Calculated properties

TASK gives Ag2TcFCl5 [I4mm, #107] a density of states within about 0.2 eV of the Fermi energy of 0.943 states/eV per atom.

r2SCAN gives LaNiSn [P63/mmc, #194] (remark: doubtful: it relaxed to a cell whose proportions differ from the given one's by over 8%) a density of states within about 0.2 eV of the Fermi energy of 1.218 states/eV per atom.

r2SCAN gives Co4Ag3 [R-3m, #166] (lattice parameters set to Co4Cu3 values) a density of states within about 0.2 eV of the Fermi energy of 0.416 states/eV per atom, a DOS spin polarization near E_F of -45.16 % and a largest atomic spin magnetic moment of 1.805 Bohr magnetons.

PBEsol predicts that tetragonal molybdenum monoboride (2 GPa) has a density of states within about 0.2 eV of the Fermi energy of 0.324 states/eV per atom.